We ran r²SCANh on In2Al2As3P (R3m) and found that its calculated band gap is 1.68 eV.
When BrHg (No. 139) (in the HgCl lattice) is calculated with r²SCAN+D3(BJ) (remark: doubtful: two programs disagree under rev-vdW-DF2), the calculated band gap is 1.72 eV.